First-principles data

Tc4Li3ON7 (No. 186) | r2SCANh | calculated lowest direct bandgap 1.60 eV | density ρ 6.12 g cm⁻³ | energy relative to competing phases 94 meV atom⁻¹
Pd4Ba3K2O8 (No. 6) | HSE06 | calculated lowest direct bandgap 3.33 eV
GaCsSe2-mC16 (No. 15) | HSEsol | calculated lowest direct bandgap 3.55 eV | density ρ 4.46 g cm⁻³ | energy relative to competing phases 18 meV atom⁻¹
calcite-type FeBO3 (R-3c) | r2SCAN+U+rVV10 | calculated lowest direct bandgap 2.65 eV
MgAuInS2 (P3m1) | r2SCAN+rVV10 | calculated lowest direct bandgap 1.99 eV
MoTaRhO7 (No. 1), spin-unpolarized | r2SCAN+rVV10 | calculated lowest direct bandgap 0.93 eV
α-Fe2O3 (R-3c) | HSE06+D3 | calculated lowest direct bandgap 3.43 eV | density ρ 5.36 g cm⁻³; vs expt.: smallest direct gap = 2.58 eV (corundum, photoelectrochemical spectral response), density = 5.26 g/cm³ (hematite, specific gravity)
Nd2Tb4O10 (No. 12) | r2SCAN (remark: 4f levels left out) | calculated lowest direct bandgap 4.19 eV
InYN2 (No. 166) | r2SCAN+rVV10 | calculated lowest direct bandgap 2.39 eV
SiPN3 (No. 4) | r2SCAN+rVV10 | calculated lowest direct bandgap 5.04 eV
MoNaKO4 (No. 62) | HSE06 | calculated lowest direct bandgap 6.37 eV | calculated electronic band gap Eg with SOC included 6.36 eV | density ρ 3.05 g cm⁻³ | energy relative to competing phases 16 meV atom⁻¹
LiNi3P2O8 (No. 2) | r2SCAN+U | calculated lowest direct bandgap 0.27 eV